Calculated properties

PBEsol+DMFT predicts that Co4Zn (I4/m) has a computed band gap of 0.0 eV.
MACE-MPA-0 (machine-learned potential) gives BSi2P (I-42d) a volume per atom of 15 A^3/atom.
GGA-PBEsol gives NbRhSn (F-43m) (+1.5% uniaxial strain along [111]) a computed band gap of 0.7 eV.
LDA predicts that Hf2C (P-3m1) (on the lattice of Ta2C) has an average DOS within approximately ±0.2 eV of the Fermi level of 0.571 states/eV per atom and an average Fermi velocity of 3.499 10⁵ m/s.
r²SCAN gives NbMo2C2 (R-3m) a room-temperature resistivity of 25 μΩ-cm.
r²SCAN gives VRe (Pm-3m) a heat of formation of -0.4 eV per atom.
LDA predicts that chalcopyrite magnesium silicon arsenide (I-42d) (under biaxial strain of -3% in the (110) plane, other dimensions fixed) has an energy relative to the unstrained structure of 19.95 meV/atom and an average of the two in-plane principal stresses (tension taken as positive) of -4.819 GPa.
OFR2 predicts that AlPTeSe3 (P1) has a heat of formation of -0.3 eV per atom.